Task: estimate the DFT (PBE) result for the (110) facet of chalcopyrite copper aluminium diselenide (3.9 Å slab).
Answer: electron affinity 2.99 eV

Task: estimate the PBE0@PBE result for a two-dimensional crystal of tetragonal MgSn3O4 in I4mm, No. 107 (1 layer thick) (remark: doubtful).
Answer: electron affinity 2.20 eV

Task: estimate the DFT (PBE) result for the (11-20) facet of rhombohedral ordered Ga0.5Al0.5N in R3m, No. 160 (6.3 Å slab).
Answer: electron affinity 3.70 eV

Q: What does DFT-LDA give for a sheet of r-BN in R3m (3 layers) (remark: doubtful)?
A: The electron affinity is 1.79 eV.
In experiments on BN (cubic, F-43m), the electron affinity is -0.3 eV.

Q: What does DFT (PBEsol) give for the (10-11) facet of rhombohedral lithium orthotellurate in R-3, No. 148 (10.0 Å slab)?
A: The electron affinity is 2.28 eV.

Q: What does PBE0@PBE give for a neutral As vacancy (VAs) in a sheet of boron arsenide (32 atoms/cell)?
A: The electron affinity is 4.09 eV.

Q: What does revPBE+D3(BJ) give for the (001) facet of rutile stannic oxide in P42/mnm, No. 136 (8.0 Å slab)?
A: The electron affinity is 6.20 eV.
Experiment gives SnO2 (P42/mnm) an electron affinity of 4.8 eV.

Task: estimate the HSE06@PBE result for the (110) surface of stishovite (SiO2) in P42/mnm (5.9 Å film).
Answer: electron affinity 3.22 eV
Experiment gives SiO2 (amorphous) an electron affinity of 0.9 eV (300 K, approximate).

Task: estimate the DFT (PBE) result for the (100) facet of monoclinic YSc4N5 in C2/m, No. 12 (9.3 Å slab).
Answer: electron affinity 3.11 eV

Task: estimate the DFT (PBE) result for the (11-20) surface of Zn3GeO4 in R3m (6.8 Å film).
Answer: electron affinity 4.48 eV

Task: estimate the r2SCAN0 result for a two-dimensional crystal of CdCl2-type nickel dichloride (2 ML).
Answer: electron affinity 3.10 eV

Q: What does DFT-LDA give for the (010) facet of brookite (titania) (4.6 Å slab)?
A: The electron affinity is 5.26 eV.
Experiment gives TiO2 (phase not stated) an electron affinity of 4.1 eV.

Task: estimate the rSCAN result for a film, in (001) orientation, of cesium iodide (approximately 12 Å thick).
Answer: electron affinity 1.29 eV

Task: estimate the r2SCAN+D3(BJ) result for a sheet of Hf2TiSe6 in C2/m (1 layer).
Answer: electron affinity 5.32 eV

Task: estimate the DFT (PBE) result for the (10-10) surface of hexagonal Li3P in P63/mmc (10.9 Å film).
Answer: electron affinity 3.57 eV

Q: What does DFT (PBEsol) give for a film, in (010) orientation, of CdHg2Te3 (~14 Å thick ({110} of the parent cubic lattice), outermost Te replaced by Se)?
A: The electron affinity is 4.80 eV.

Q: What does DFT (PBEsol) give for the (010) facet of orthorhombic Ti2N2O in Cmc21, No. 36 (12.0 Å slab)?
A: The electron affinity is 2.64 eV.

Q: What does HSE06@PBE give for a two-dimensional crystal of rhombohedral tungsten dioxide in R3m, No. 160 (4 ML) (remark: doubtful: the step to a band edge, which was taken from another method's bands, may not hold here)?
A: The electron affinity is 4.54 eV.

Task: estimate the HSE03 result for a two-dimensional crystal of orthorhombic ordered WS1.5Te0.5 in Pmc21, No. 26 (1 layer thick) (remark: doubtful).
Answer: electron affinity 3.19 eV

Task: estimate the HSE06@PBE result for the (110) facet of rock-salt yttrium mononitride (20.8 Å slab) (remark: doubtful: the step to a band edge, which was taken from another method's bands, may not hold here).
Answer: electron affinity 2.48 eV

Q: What does HSE06@PBE give for the (11-20) facet of wurtzite cadmium telluride (9.4 Å slab)?
A: The electron affinity is 3.66 eV.
Experiment gives CdTe (F-43m) an electron affinity of 4.28 eV (p-type).

Q: What does DFT (PBE) give for a sheet of WMoTeSe3?
A: The electron affinity is 3.56 eV.

Task: estimate the DFT (PBEsol) result for the (101) facet of tetragonal lithium magnesium nitride in P42/mmc, No. 131 (5.8 Å slab).
Answer: electron affinity 2.18 eV

Q: What does HSE06@PBE give for the (10-11) facet of A-type lanthanum(III) oxide (11.8 Å slab)?
A: The electron affinity is 0.98 eV.
Measurements on La2O3 (P-3m1) find an electron affinity of 1.9 eV.